Simulation summary

C_Si–H complex near the interface between SiO2 and the polar faces of 4H-SiC, 0.8 Å into the 4H-SiC from its (0001) silicon-face interface with SiO2 (interface 1); HSE06 (remark: one site in one model; not checked against measurements); binding energy (positive if bound) relative to interstitial H 7.0 Å into the 4H-SiC (Fermi level at the CBM of 4H-SiC) 2.39 eV
a single Cu adatom at an A step (with a square microfacet), with Ge in every second site of its edge, of Cu(111); r2SCAN+rVV10 (remark: this method missed its lab check on metal adatoms; the added element's arrangement is assumed); adsorption energy at the step's foot, from the free atom (negative if bound) -3.802 eV